Calculated properties

crystal & symmetry & functional & vibrational free energy (50 K) [meV/atom] & vibrational free energy (100 K) [meV/atom] & vibrational free energy (200 K) [meV/atom] & vibrational free energy (298 K) [meV/atom] & vibrational free energy (600 K) [meV/atom] & vibrational free energy (1000 K) [meV/atom] \\
\hline
CsFe2F6 & Pnma & r2SCAN+U & 44 & 41 & 25 & -1 & -119 & -334 \\
MgZrWO6 & P42nm & r2SCAN & 70 & 69 & 61 & 45 & -36 & -200 \\
Ta₂Se (tantalum selenide) & P4/nmm, tetragonal & r2SCAN+rVV10 & 27 & 22 & 2 & -30 & -172 & -419 \\
MgCoSnO₄ (magnesium cobalt tin oxide) & Imma, orthorhombic & r2SCAN+U & 68 & 67 & 59 & 45 & -35 & -197 \\
AlGeTe & R3̄m, rhombohedral & r2SCAN+rVV10 & 34 & 30 & 9 & -21 & -156 & -394 \\
ZrFe₄P₂ (zirconium iron phosphide) & P4₂/mnm, tetragonal & r2SCAN & 42 & 40 & 26 & 3 & -110 & -317 \\
BaMn2(PO4)2 & R-3 & r2SCAN+U & 81 & 79 & 69 & 53 & -31 & -195 \\
Ca₃Ni₃PdO₈ (calcium nickel palladium oxide) & R3̄m, rhombohedral & r2SCAN+U & 62 & 61 & 54 & 39 & -45 & -213 \\
ZrVO4 & C2/m & r2SCAN+U & 71 & 69 & 62 & 47 & -35 & -197 \\
Mn₂GaCr₃Se₈ (manganese gallium chromium selenide) & R3̄m, rhombohedral & r2SCAN & 31 & 27 & 9 & -20 & -153 & -388 \\
intermetallic ThPdIn & P6̄2m, hexagonal & r2SCAN & 18 & 11 & -18 & -58 & -227 & -511 \\
La(CN2)F & P21/m & r2SCAN & 89 & 87 & 77 & 59 & -30 & -199 \\